Simulation summary

Crystal & Space group & Method & Remark & Energy relative to the composition-weighted average of Zr2B and Ti2B in their C2/m forms [meV atom⁻¹] \\
\hline
ZrTiB & Cm & rSCAN & doubtful: it includes the strain energy of another functional's geometry & 54.15 \\
ordered Zr0.5Ti1.5B & Cm & rSCAN & doubtful: it includes the strain energy of another functional's geometry & 43.24 \\